First-principles data

When an ordered monolayer of the carboxylic acid C11H5F17O2 (R-COOH → RCOO* + ½ H2, R = 1H,1H,2H,2H-perfluorodecyl) on adsorbate-free Pd(111) surface (3.81 molecules/nm², 1 per cell) is calculated with rev-vdW-DF2 (remark: r2SCAN+rVV10's magnetism here may be an artefact), the number of gauche defects in the chains is 0 per cell, the average number of bonds between adsorbate and surface, Nb is 2 per molecule and the average O(molecule)–Pd(surface) bond distance is 2.10 Å.

We ran HSE06 on r2SCAN geometries on a Ga atom (neighbours O at 1.84, 1.85, 1.85 and 1.89 Å; nearest metal Zn at 3.19 Å; 4.93 Å from the defect) at an O vacancy holding one H (charge 0; as H on metal; the missing O was bonded to 1 Ga and 3 Zn; nearest metals Zn at 1.8 Å, Zn at 1.9 Å, Ga at 1.9 Å, Ga at 2.9 Å and Zn at 3.0 Å) in Ga-Zn-O in the amorphous phase (Ga:Zn at. ratio 1:1) (remark: not checked against measurements; a learned potential made the glass; it may ionize in a larger cell; this method's Ga and In couplings were 30 to 70% too small in two measured radicals; the isotropic part lacks core polarization; this form is never the stable one in HSE06) and found that its A_iso(⁶⁹Ga) is 161 MHz, its principal ⁶⁹Ga hyperfine coupling constant of smallest magnitude is 156 MHz, its ⁶⁹Ga hyperfine coupling Ayy (intermediate-magnitude principal value) is 157 MHz and its principal ⁶⁹Ga hyperfine coupling constant of largest magnitude is 168 MHz.

When one H2 molecule in Si52N56H16 model of Si-rich a-SiN:H with 13% hydrogen content (at one cell's bottleneck, in a ring of 7 Si and 6 N atoms, centred 1.87 Å from the nearest atom of the undisturbed glass, closest contact H to Si 1.97 Å, at the transition state) is calculated with r2SCAN+rVV10 (remark: the glass is a bond-switching model), the guest harm. vib. freq. (highest, glass fixed) is 4140 cm⁻¹, the rigid-host harmonic frequency ω of guest mode 2 (in descending order of frequency) is 1140 cm⁻¹, the ω_harm of the guest (3rd highest mode, fixed host) is 740 cm⁻¹, the 4th highest harmonic eigenfrequency of the guest with the glass immobilised is 570 cm⁻¹ and the 5th highest harmonic eigenfrequency of the guest with the glass immobilised is 280 cm⁻¹.

We ran transition-state theory on r2SCAN+rVV10 on a Sb adatom on Ta(100) (remark: this method missed its lab check on barriers) and found that its site-to-site jump frequency per path along the easiest direction at 25 °C is 9.7e-23 s⁻¹, its site-to-site jump frequency per path along the easiest direction at 100 °C is 8.9e-16 s⁻¹, its site-to-site jump frequency per path along the easiest direction at 250 °C is 7.8e-08 s⁻¹ and its site-to-site jump frequency per path along the easiest direction at 400 °C is 0.0020 s⁻¹.

We ran HSE06-D3(BJ)//r2SCAN+rVV10 with a ωB97M-V cluster correction on the reaction O-Si(OH)(OEt)2* + H2O → O-Si(OH)2(OEt)* + EtOH (co-reactant's ligand exchange; following O-H* + Si(OEt)4 → O-Si(OEt)3* + EtOH and then O-Si(OEt)3* + H2O → O-Si(OH)(OEt)2* + EtOH; the grafted Si is bonded to one O of the surface) on (101) surface of α-cristobalite SiO2 with 4.9 Q³ silanols per nm² (cell area 1.63 nm²) (remark: not checked against measurements) and found that its reactant adsorption energy (negative if bound) is -0.75 eV, its energy of reaction ΔEr (reactants and products both separated) is 0.31 eV, its ΔE_rxn from separated reactants to products still adsorbed on the surface is -0.66 eV and its energy required to desorb the gaseous product is 0.97 eV.

When the band of the antisymmetric C-H stretch of CH3 bonded to O (2 modes per cell) at the reacting site before the step OMe* → O* + CH3* (earlier: OMe is adsorbed alone) on bare rhodium (111) substrate (1.0 nm² surface cell) is calculated with PBEsol (remark: such values missed their lab check in r2SCAN+rVV10), the ω_harm (intensity-weighted mean) is 3027 cm⁻¹.

We ran rev-vdW-DF2 on the reaction cyclo[CH2CH2CH2CH2CH2CH2CH2CH]* → cyclo[CH2CH2CH2CH2CH2CH2CHCH]* + H* on Al/Cu-terminated θ-CuAl2(101) and found that its C-H bond length in the transition state (breaking bond) is 1.73 Å, its ν_imag of the transition state (magnitude, slab frozen) is 727 cm⁻¹, its net charge on the adsorbate at the saddle point (Bader partitioning) is -0.77 e and its ZPVE correction to the forward barrier height is -0.18 eV.

We ran ωB97M-V//r2SCAN+rVV10 on the reaction H2(g) + C2H5* → H* + C2H6(g) (exchange with a surface group; the molecule's H atom bonds to the surface group's C atom, and the rest of the molecule stays on the surface) at a surface In atom on otherwise clean InN(11-20) (a neighbouring N bears H, 1.40 nm² cell) (remark: not checked against measurements) and found that its adsorption energy before reaction (negative if bound) is -0.18 eV, its E_rxn (separated products vs. separated reactants) is -0.19 eV, its reaction energy to the adsorbed product state, referenced to the separated reactants, before desorption is -0.64 eV and its ΔE_des of the gaseous product is 0.45 eV.

We ran HSE06 on an arsenic dangling bond with two Ga neighbours and one Al neighbour plus an added H atom, near an Al2O3/GaAs(001) (As-terminated) interface (1.0 Å inside GaAs from interface 2, where its bottom As-terminated (001) surface meets Al2O3) (remark: one site in one model; a lower structure may be missing; not checked against measurements) and found that its H binding energy (positive if bound) relative to interstitial H 7.3 Å into GaAs, Fermi level at the GaAs VBM is 0.04 eV, its binding energy (bound if positive) versus interstitial H at a depth of 7.3 Å in GaAs, Fermi energy at mid-gap of GaAs is 0.92 eV and its binding energy of H (positive for bound) referenced to the H interstitial 7.3 Å deep in GaAs, EF at the conduction-band minimum of GaAs is 1.02 eV.

We ran RPBE//rev-vdW-DF2 on Al(C2H5)3 adsorbed on Al/Sc-terminated Al3Sc(111) precovered with 2.5 Me-amd per nm² (2.03 nm² cell, Me-amd: N,N'-dimethylacetamidinate) (remark: the same calculation in rev-vdW-DF2 missed its lab check on clean surfaces; the layer rearranges into a higher form than its reference, and a lower one may exist) and found that its adsorbate binding energy (negative = attractive) is 1.01 eV.

We ran rev-vdW-DF2//r2SCAN+rVV10 on the reaction P (second layer) + Si (top layer) → P (top layer) + Si (second layer) (direct exchange between the top two layers; the two bonded atoms swap places directly, with no adatom or vacancy to help) on adsorbate-free Si(001)-(2×1) strained biaxially by −1.5% in the surface plane (2.29 nm² supercell) (remark: not checked against measurements; a higher saddle may lie on the way; its electronic state is in doubt) and found that its ΔE‡ (largest minimum-to-saddle-point energy rise) is 1.24 eV and its reverse activation barrier, largest minimum-to-saddle rise is 1.80 eV.

We ran HSE06 on r2SCAN geometries on an O atom (bonded to 1 Ga and 3 Zn; 3.31 Å from the defect) at an O vacancy (charge 0; the missing O was bonded to 4 Zn; nearest metals Zn at 1.5 Å, Zn at 1.6 Å, Zn at 1.9 Å, Zn at 2.2 Å and Zn at 3.1 Å) in Ga-Zn-O in the amorphous phase (Ga:Zn at. ratio 1:2) (remark: such values missed their lab check; a learned potential made the glass) and found that its C_Q(¹⁷O) is 2.37 MHz.

When a Tc-for-Al substitution in AlN (charge -1, spin 5/2, about C3v symmetry, nucleus: N with 3 Al at 1.84 to 1.85 Å and 1 Tc at 2.14 Å, 2.14 Å from the atom with the most spin) is calculated with r2SCAN on HSE06 geometries, the e²Qq/h (¹⁴N) is 0.38 MHz and the Voronoi spin population of the atom is 0.179 electrons.

We ran PBEsol on a (111) rs-SrO/rs-BaO SL (periodic 2/2 stack of cation planes, vanishing stress tensor, sp. gr. R-3m) (remark: not checked against measurements) and found that its lowest optical phonon frequency ω(Γ) for the 32-atom cell with no LO-TO correction is 54 cm⁻¹ and its highest zone-centre optical phonon frequency in the 32-atom cell without LO-TO splitting is 419 cm⁻¹.

When a pair made of a Ge-for-Al substitution and an O monovacancy in α-Al2O3 (spin magnetic moments of 0 and 1 μB in charge states +3 and +2, respectively, metastable in charge state +2) is calculated with DD-r2SCAN (remark: one charge is never the lowest (negative U); the pair isn't bound at some charges; such values missed their lab check), the emission linewidth at 0 K for electron capture by the +3 charge state is 0.75 eV and the photoluminescence linewidth at 0 K for recombination of a valence-band hole with the defect in charge state +2 is 0.78 eV.

We ran r2SCAN+rVV10 on the band of the antisymmetric deformation of SiH3 bonded to Si (mixed with the antisymmetric deformation of SiH3 bonded to Ge; 2 modes per cell) at the reacting site after the step Si2H6(g) → SiH3* + SiH3* (at two bonded surface atoms (bare Si and bare Ge)) on otherwise H-terminated Si(110) (1.3 nm² surface cell) (remark: the product may have lower forms) and found that its ω_harm (intensity-weighted mean) is 928 cm⁻¹ and its ν̃_harm with H replaced by ²H is 666 cm⁻¹.

We ran optB86b-vdW on a bilayer of BiTeI (Te-Bi-I from the bottom) in AbC CaB stacking (stacking sequence read from the bottom up, capital letters denote anions) (remark: not checked against measurements) and found that its potential step ΔV (upper minus lower vacuum) is -716.6 mV.

When the reaction O-H* + AlMe2Cl → O-AlMeCl* + CH4 (first ligand exchange) on hydroxylated monoclinic ZrO2(-111) surface with a bridging OH density of 4.5 nm⁻² (1.33 nm² supercell) is calculated with transition-state theory on r2SCAN+rVV10 (remark: this method missed its lab check on barriers; a lower path may exist), the log10 of the rate constant in s⁻¹ from the adsorbed state at 100 °C is 4.2, the log10 of the rate constant in s⁻¹ from the adsorbed state at 200 °C is 5.9, the log10 of the rate constant in s⁻¹ from the adsorbed state at 300 °C is 7.0 and the log10 of the rate constant in s⁻¹ from the adsorbed state at 400 °C is 7.8.

When a pair made of a Lu-for-Hf substitution and the Li interstitial in baddeleyite-type HfO2 (charge +1, spin 1/2, about C1 symmetry, nucleus: O with 3 Hf at 2.06 to 2.14 Å, 2.65 Å from the atom with the most spin) is calculated with r2SCAN on HSE06 geometries, the nuclear quadrupole coupling constant of ¹⁷O is 1.07 MHz and the Voronoi spin population of the atom is 0.085 electrons.

We ran optB88-vdW//rev-vdW-DF2 on the reaction NbF5* + Si* → NbF4* + SiF* on Si-terminated NbSi2(10-12) precovered with 13.7 Si per nm² (supercell area of 1.53 nm²) (remark: the same calculation in rev-vdW-DF2 missed its lab check on clean surfaces' barriers; the layer has a lower arrangement that the search missed; the surface itself rearranges) and found that its change in transition-state energy from the clean surface, with both energies relative to the gas is -0.24 eV.

We ran LC-ωPBE-D3(BJ)/SMD//B3LYP-D4 on the aqueous cleavage of the Si-B bond of SiH2(OH)-BH3⁻ (a cluster model of boron-doped silicon) by HF2⁻ with NH4⁺ (direct mechanism with no adduct intermediate, 3 additional explicit waters, preformed etchant complex at 1 mol/L) (remark: this method missed its lab check; the change with temperature is unreliable) and found that its common logarithm of the transition-state theory (TST) rate per bond per second with 1 molar pre-associated etchant at 80 °C is -1.6.

We ran HSE06 on a Si vacancy with added 3 H near the interface of pseudomorphic Si0.75Ge0.25 on Si(001) (at a depth of 3.4 Å in the Si from interface 1) (remark: one site in one model; a nearby site is lower; a lower state of another sort isn't counted; not checked against measurements) and found that its EB (positive = exothermic binding) from 3 atomic H, same charge 0 on both sides of the reaction is 9.11 eV, its energy to remove 3 H atoms to the free-atom limit, Fermi level at the top of the Si0.75Ge0.25 valence band is 9.11 eV and its energy gained on binding 3 isolated hydrogen atoms, Fermi level at mid-gap of Si0.75Ge0.25 is 9.11 eV.

We ran B3LYP-D4/C-PCM on the second transition state in the aqueous cleavage of the Si-C bond of SiF3-C6H5 (a cluster model of a low-k film, as made or after a plasma) by HF2⁻ (3 further explicit waters, etchant at 1 mol/L, associative path; at this point: Si-F forms and H transfer) and found that its Si–C_LG distance (LG: leaving group) is 1.909 Å, its magnitude of the imaginary frequency ν‡ is 93 cm⁻¹, its length of the forming Si–F bond is 2.402 Å and its angle of the bond being formed to the leaving-group bond is 82 °.

We ran LAK on r2SCAN geometries on an O atom (bonded to 1 Ga and 3 Zn; 2.57 Å from the defect) at an O vacancy with one H 2.5 Å away (charge -1; as H on metal; the missing O was bonded to 1 Ga and 3 Zn; the metals nearest to the vacant site are Ga at 1.6 Å, Zn at 1.6 Å, Zn at 1.7 Å, Zn at 2.5 Å and Ga at 3.2 Å) in Ga-Zn-O in the amorphous phase (Ga:Zn at. ratio 1:5) (remark: such values missed their lab check; a learned potential made the glass; metals trap two of the electrons, and in HSE06 such forms are almost never as stable as charge +1) and found that its C_Q(¹⁷O) is 4.23 MHz.

When gaseous Ti(OtBu)2 (name: bis(tert-butoxo)titanium) is calculated with binary-encounter-Bethe (BEB) theory on G0W0 levels//ωB97X-D3(BJ) (remark: not checked against measurements), the Maxwell-averaged electron ionisation rate coefficient ⟨σv⟩ at Te = 2 eV is 1.2e-15 m³/s, the Maxwell-averaged electron ionisation rate coefficient ⟨σv⟩ at Te = 3 eV is 7.5e-15 m³/s, the Maxwell-averaged electron ionisation rate coefficient ⟨σv⟩ at Te = 5 eV is 4.4e-14 m³/s and the Maxwell-averaged electron ionisation rate coefficient ⟨σv⟩ at Te = 10 eV is 2.2e-13 m³/s.

When [Ba(H2PO4)(H2O)8]⁺(aq) (capped square antiprismatic, singlet, ligand bound by 1 phosphoryl O, protonated at phosphoryl O ×2; ligand, in any protonation state: phosphate) is calculated with B3LYP-D4/C-PCM with no outer waters, the O-H bond distance (most positive H) is 0.973 Å, the zero-point energy correction is 594.4 kJ mol⁻¹ and the coordination number of Ba is 9.

When the As–vacancy pair in Ge (total magnetization (μB): 0 for q = -1, 1 for q = -2) is calculated with HISS (remark: the spin is unsure; such values missed their lab check), the reorganisation energy λ for q = -1, starting at the q = -2 equilibrium geometry is 0.09 eV, the Huang-Rhys parameter for charge state -1, from the relaxed geometry of charge state -2 is 8.9, the effective vibrational energy ħΩ of the charge -1 state along the -1/-2 configuration coordinate is 10 meV, the reorganisation energy λ for q = -2, starting at the q = -1 equilibrium geometry is 0.12 eV, the Huang-Rhys parameter for charge state -2, from the relaxed geometry of charge state -1 is 11 and the effective vibrational energy ħΩ of the charge -2 state along the -1/-2 configuration coordinate is 11 meV.

When the band of the skeletal bend at N bonded to two C and two Mo (mixed with the symmetric Mo-N stretch of N bonded to two C and two Mo; rock of CH3 bonded to N; the higher in wavenumber of 2 such; one mode per cell) at the reacting site after the step SiMe3(NMe2) → SiMe3* + NMe2* on O-covered Mo(110) (2×1, 0.5 ML, threefold hollows) (1.1 nm² surface cell) is calculated with PBEsol (remark: not checked against measurements; the product may have lower forms), the IR intensity per cell from the dynamic dipole normal to the surface is 0.2 km/mol.

When Sn(C2H5)Cl + Zn(C2H5)2 → Sn(C2H5)2 + Zn(C2H5)Cl (gas-phase ligand exchange) is calculated with collision-limit rate theory on PBE0-D3(BJ)//ωB97X-D3(BJ) (remark: not checked against measurements; no saddle was found, and the real rate may be far lower), the log10 of an upper bound on the high-pressure-limit rate coefficient in cm³ molecule⁻¹ s⁻¹ at 100 °C is -10.3, the log10 of an upper bound on the high-pressure-limit rate coefficient in cm³ molecule⁻¹ s⁻¹ at 200 °C is -10.3, the log10 of an upper bound on the high-pressure-limit rate coefficient in cm³ molecule⁻¹ s⁻¹ at 300 °C is -10.3 and the log10 of an upper bound on the high-pressure-limit rate coefficient in cm³ molecule⁻¹ s⁻¹ at 400 °C is -10.3.

When Pd on Ga's site in CuAu-ordered GaAlAs2 (P-4m2) (an ordered alloy) is calculated with r²SCAN (remark: this charge state isn't settled), the distance between Pd and its nearest neighbor As in the +1 charge state is 2.46 Å, the off-center distance of the Pd dopant, charge state +1 is 0.03 Å, the distance between Pd and its nearest neighbor As in the 0 charge state is 2.45 Å, the off-center distance of the Pd dopant, charge state 0 is 0.07 Å, the distance between Pd and its nearest neighbor As in the -1 charge state is 2.46 Å and the off-center distance of the Pd dopant, charge state -1 is 0.05 Å.

When the Cl interstitial in Au (Fm-3m) (lowest-energy site, Cl referenced to gas-phase Cl2) is calculated with r2SCAN+rVV10 on rescaled r2SCAN geometries (remark: not checked against measurements; the small cell strains the interstitial, raising its energy), the E_sol (no ZPE) is 2.98 eV and the solution energy E_sol with r²SCAN ZPE is 3.01 eV.

When He hopping between interstitial positions in TaN (P-62m) is calculated with r2SCAN+rVV10 on rescaled r2SCAN geometries (remark: not checked against measurements), the Em (3D diffusion, without ZPE) is 2.74 eV and the activation energy for three-dimensional migration including r2SCAN zero-point energy is 2.79 eV.